Calculated properties

## Rh2Si (Pnma)
r²SCAN + defect scattering theory results
remark: not checked against measurements
dilute-limit residual resistivity increase per at.% of excess Rh, off-stoichiometry accommodated by Rh antisites on the Si sublattice: 57.2 μΩ-cm